Simulation summary

Compound & Space group & Method & Remark & Softest optical mode frequency at q = 0 (negative if unstable) [cm^-1] \\
\hline
EuPt$_{5}$ & P6/mmm, #191 & PET-OMat-S (machine-learned potential) & - & 44.31 \\
Ag2MgGeS2Se2 & Fmm2 & SevenNet-0 (machine-learned potential) & - & 39.98 \\
Au$_{3}$Li$_{3}$Mn$_{2}$ & Pmmm, #47 & PBEsol & not the ground state & 31.14 \\
CoNi2Zn & P4/mmm & PET-OMat-S (machine-learned potential) & - & 139.6 \\
IrCoCu2Al6 & P3m1 & PET-OMat-S (machine-learned potential) & - & 85.89 \\
COS & R3m, #160 & LDA & - & 117.4 \\
Mo$_{4}$Nb$_{3}$Ru$_{2}$ & P-3m1, #164 & MACE-MPA-0 (machine-learned potential) & - & 99.70 \\
Ir$_{3}$Ni$_{4}$ & Imm2, #44 & SevenNet-0 (machine-learned potential) & - & 41.98 \\
Ni3Ir2Co5 & P3m1 & PET-OMat-S (machine-learned potential) & - & 37.32 \\
In2O6BrCl & R3m & MACE-MPA-0 (machine-learned potential) & - & -63.28 \\
Cu$_{2}$LaO$_{4}$Sc & P-3m1, #164 & GAM & - & -53.88 \\
Al$_{7}$Cd & Fm-3m, #225 & GAM & - & 98.54 \\
C$_{3}$Nb$_{4}$Sn & P6$_{3}$/mmc, #194 & PET-OMAD-S (machine-learned potential) & - & 43.51 \\
MgRh$_{3}$Y$_{3}$Zn$_{2}$ & Amm2, #38 & PET-MAD-S 1.6 (machine-learned potential) & - & 85.25 \\
Ag$_{2}$Ga$_{2}$La & I4/mmm, #139 & PET-OMat-S (machine-learned potential) & - & 50.41 \\
FeHfLiO$_{6}$Sn & R3, #146 & PET-OMat-S (machine-learned potential) & not the ground state & 130.0 \\